Computed values

formula	symmetry	system	theory	remark	result
CrSBr	Pmmn	-	PET-OMat-S (machine-learned potential)	doubtful: it includes the strain energy of another functional's geometry	E_f -0.83 eV atom⁻¹
ZrPbS₄	P3m1	-	DFT (PBE)	-	directional harmonic mean hole mass ⟨1/mh*⟩⁻¹ 0.807 m_e
Al₃V₃N₈	P-6	-	DFT-LDA	-	elastic stiffness coefficient c44 43.02 GPa; isotropic Poisson ratio (VRH) 0.385; polycrystalline P-wave velocity 8.315 km s⁻¹; transverse acoustic velocity vT in polycrystalline form 3.590 km s⁻¹; elastic-constant Debye temperature TD 525.0 K
ordered Ga₀.₃₇₅Al₀.₆₂₅As	P3m1	+1.2% isotropic strain within the (11-20) plane	DFT (PBE)	-	volume per atom 24.1 Å^3/atom
ordered SnS₀.₂₅Se₀.₂₅Te₀.₅	Pm	-0.8% isotropic strain within the (001) plane	MACE-MPA-0 (machine-learned potential)	doubtful: it relaxed to a cell whose proportions differ from the given one's by over 8%	energy relative to the unstrained structure 0.326 meV/atom; direction-averaged in-plane stress σip (positive for tension) -0.207 GPa
ordered Al₀.₇₅In₀.₂₅N	Pm-3m	-	DFT (PBEsol)	-	ρ 5.445 g cm⁻³; average nearest-neighbour interatomic distance 2.125 Å; lattice constant a 4.251 Å; average of the 6 shortest interatomic distances from the Al site 2.125 Å
CrZrCN	Cm	-	DFT (PBEsol)	-	ρ 6.782 g cm⁻³; average nearest-neighbour interatomic distance 2.136 Å; lattice constant a 5.372 Å; b lattice parameter 3.156 Å; unit-cell edge length c 5.218 Å; β (conventional cell) 110.5 °
La2NiSiS6	P4/mmm	-	DFT (r2SCAN)	-	E_f -1.32 eV atom⁻¹
Cu₃NbSe₃S	R3m	+1% isotropic strain within the (11-20) plane	DFT (r2SCAN)	-	directional harmonic mean hole mass ⟨1/mh*⟩⁻¹ 0.652 m_e; energy relative to the unstrained structure 1.079 meV/atom; direction-averaged in-plane stress σip (positive for tension) 0.770 GPa
Cd3SSe2	R3	-	DFT (r2SCAN)	-	CBM effective mass 0.11 m_e
ordered As₂S₂Te₀.₅Se₀.₅	Imm2	-	r2SCAN+D3(BJ)	-	computed direct gap Eg,dir 1.858 eV
ordered Ga₀.₅Al₀.₅BN₂	Amm2	ε = +2% along [100], all other strain components zero	HSE06@PBE	-	computed direct gap Eg,dir 4.517 eV